First-principles data

When a vacancy of O next to a vacancy of O in HfZrO4 [Pc] (polar orthorhombic phase, Hf and Zr in alternate (001) planes, charge +1, spin 1/2, on the O site with 1 Hf and 2 Zr at a mean 2.11 Å and the O site with 2 Hf and 2 Zr at a mean 2.19 Å, about C1 symmetry, nucleus: Zr with 5 O at 2.03 to 2.29 Å, 3.93 Å from the atom with the most spin) is calculated with PBEsol on HSE06 geometries (remark: the isotropic part is numerically unsure by about 3 MHz; the isotropic part lacks core polarization), the ⁹¹Zr Fermi contact term A<sub>iso</sub> is -23.0 MHz.